Calculated properties

| Crystal | Symmetry | Case | Method | Remark | Result | observed |
|---|---|---|---|---|---|---|
| AlNiZr | #189 | (11-20) in-plane biaxial strain of +2%, no out-of-plane cell relaxation | GGA-PBEsol | - | D(E) averaged from about 0.2 eV below to about 0.2 eV above EF 0.565 states/eV per atom | - |
| Ni3Pd3FeMn | #115 | uniaxial [110] strain of +1%, laterally clamped | DFT-LDA | - | D(E) averaged from about 0.2 eV below to about 0.2 eV above EF 0.783 states/eV per atom; spin polarization ratio near the Fermi energy -45.83 %; largest single-site spin moment (m_max) 3.445 Bohr magnetons | - |
| GeVS2Se2 | - | ultrathin sheet | GGA-PBEsol | - | D(E) averaged from about 0.2 eV below to about 0.2 eV above EF 0.353 states/eV per atom | - |
| TiVO4 | Imm2 | - | GGA-PBE | - | D(E) averaged from about 0.2 eV below to about 0.2 eV above EF 0.442 states/eV per atom; largest single-site spin moment (m_max) 0.775 Bohr magnetons; structural energy difference relative to the C2/c form 0.98 meV atom⁻¹ | - |
| AlZr2Ti | #225 | in the unit cell of HfZr2Al | GGA-PBE | doubtful | D(E) averaged from about 0.2 eV below to about 0.2 eV above EF 1.145 states/eV per atom; mean carrier speed at the Fermi energy 2.163 10⁵ m/s; largest single-site spin moment (m_max) 1.228 Bohr magnetons | - |
| α-Co | #194 | uniaxial strain ε = +1% along [0001] | GGA-PBE | - | D(E) averaged from about 0.2 eV below to about 0.2 eV above EF 0.835 states/eV per atom; mean carrier speed at the Fermi energy 3.822 10⁵ m/s; spin polarization ratio near the Fermi energy -64.95 %; largest single-site spin moment (m_max) 1.681 Bohr magnetons | unstrained Co (P63/mmc): ordered moment 1.72 μB (for Co, 0 K, neutron diffraction) |
| L10 FeNi | P4/mmm | -2% biaxial strain in the (001) plane | r²SCAN | - | D(E) averaged from about 0.2 eV below to about 0.2 eV above EF 0.528 states/eV per atom; mean carrier speed at the Fermi energy 5.719 10⁵ m/s; spin polarization ratio near the Fermi energy -48.58 %; largest single-site spin moment (m_max) 2.803 Bohr magnetons | unstrained Fe0.5Ni0.5 (alloy, Fm-3m): ordered moment 2.6 μB (for Fe, neutron diffraction and magnetometry) |
| Nb2TaTiN4 | #156 | - | rev-vdW-DF2 | - | D(E) averaged from about 0.2 eV below to about 0.2 eV above EF 0.350 states/eV per atom | - |